{"formula": "tetragonal Ag2CaGe2", "sg": "I4/mmm, no. 139", "case": "neutral Ge antisite on the Ag site, 25-atom supercell, referenced to the pure elements", "xc": "r²SCAN", "defect formation energy [eV]": 0.36}
{"formula": "PbSnSTe", "sg": "P-1", "case": "neutral S-on-Sn antisite, 32-atom cell, from the pure elements", "xc": "r2SCAN+SOC", "remark": "doubtful: it includes the strain energy of another functional's geometry", "defect formation energy [eV]": 1.32}